{"formula": "one Mg adatom at the A step of Cu(111), the step with a square microfacet", "xc": "r²SCAN+rVV10", "remark": "this method missed its lab check on barriers", "diffusion barrier for hops on the terrace above the step [eV]": 0.027, "hop barrier for an adatom attached at the step's foot, moving along the step [eV]": 0.159, "step-descent barrier by hopping, from the upper step edge [eV]": 0.488, "Ehrlich-Schwoebel (ES) barrier, hopping mechanism, as descent saddle minus terrace saddle [eV]": 0.494, "push-out barrier for step descent, from the upper edge [eV]": 0.574, "ES barrier for descent by exchange, E_saddle(step) − E_saddle(terrace) [eV]": 0.581}
{"formula": "single Al adatom at a close-packed step on vicinal Au(100)", "xc": "RPBE", "remark": "the same calculation in r2SCAN+rVV10 missed its lab check on barriers; a lower route may have been missed; a lower site may have been missed", "diffusion barrier for hops on the terrace above the step [eV]": 0.905, "hop barrier for an adatom attached at the step's foot, moving along the step [eV]": 0.601, "step-descent barrier by hopping, from the upper step edge [eV]": 0.972, "Ehrlich-Schwoebel (ES) barrier, hopping mechanism, as descent saddle minus terrace saddle [eV]": 0.067, "push-out barrier for step descent, from the upper edge [eV]": 0.826, "ES barrier for descent by exchange, E_saddle(step) − E_saddle(terrace) [eV]": -0.079}
{"formula": "one Al adatom at the A step of Mg(0001), the step with a square microfacet", "xc": "GGA-PBEsol", "remark": "the same calculation in r2SCAN+rVV10 missed its lab check on barriers; the adatom is metastable, as it's lower once it enters or rearranges the surface", "diffusion barrier for hops on the terrace above the step [eV]": 0.058, "hop barrier for an adatom attached at the step's foot, moving along the step [eV]": 0.468, "step-descent barrier by hopping, from the upper step edge [eV]": 0.412, "Ehrlich-Schwoebel (ES) barrier, hopping mechanism, as descent saddle minus terrace saddle [eV]": 0.354, "push-out barrier for step descent, from the upper edge [eV]": 0.103, "ES barrier for descent by exchange, E_saddle(step) − E_saddle(terrace) [eV]": 0.046}
{"formula": "single Al adatom at an Zn-substituted B-type step of Al(111), with every second edge atom replaced by Zn", "xc": "r²SCAN+rVV10", "remark": "this method missed its lab check on barriers; the adatom is metastable, as it's lower once it enters or rearranges the surface; the added element's arrangement is assumed", "diffusion barrier for hops on the terrace above the step [eV]": 0.116, "hop barrier for an adatom attached at the step's foot, moving along the step [eV]": 0.403, "step-descent barrier by hopping, from the upper step edge [eV]": 0.048, "Ehrlich-Schwoebel (ES) barrier, hopping mechanism, as descent saddle minus terrace saddle [eV]": 0.067, "push-out barrier for step descent, from the upper edge [eV]": 0.000, "ES barrier for descent by exchange, E_saddle(step) − E_saddle(terrace) [eV]": 0.019}
{"formula": "a single Bi adatom at a B step (with a triangular microfacet) of Rh(111)", "xc": "RPBE", "remark": "the same calculation in r2SCAN+rVV10 missed its lab check on barriers", "diffusion barrier for hops on the terrace above the step [eV]": 0.174, "hop barrier for an adatom attached at the step's foot, moving along the step [eV]": 0.492, "step-descent barrier by hopping, from the upper step edge [eV]": 0.588, "Ehrlich-Schwoebel (ES) barrier, hopping mechanism, as descent saddle minus terrace saddle [eV]": 0.507, "push-out barrier for step descent, from the upper edge [eV]": 0.597, "ES barrier for descent by exchange, E_saddle(step) − E_saddle(terrace) [eV]": 0.516}